crystal; space group; method; average volume per atom [Å³/atom]
hexagonal CsMgBr3; P63/mmc; PBEsol+D3(BJ); 30.0
monoclinic La2YIn3Se6; C2/m; r2SCAN meta-GGA; 30.8